| Formula | System | Method | Remark | Result |
|---|---|---|---|---|
| gaseous HOCHCH2OH | - | ωB97M-V//ωB97X-D3(BJ) | not checked against measurements | EA (adiabatic, anion made up of loosely associated fragments) 2.63 eV |
| gaseous Nb(NtBu)H | name: (tert-butylimido)hydridoniobium | B2GP-PLYP-D3(BJ)//ωB97X-D3(BJ) | not checked against measurements; a ground state's spin is unsure | AEA 0.64 eV; anion vertical detachment energy 1.00 eV |
| gaseous SiMe(NC4H8) | name: methyl(pyrrolidino)silicon | B2GP-PLYP-D3(BJ)//ωB97X-D3(BJ) | not checked against measurements; more diffuse functions might bind the anion more; the ion is at best metastable | AEA -0.16 eV; anion vertical detachment energy 0.15 eV |
| gaseous V(OH)2 | name: dihydroxovanadium | r2SCAN-D4//ωB97X-D3(BJ) | not checked against measurements; a ground state's spin is unsure | AEA 0.09 eV; anion vertical detachment energy 0.08 eV |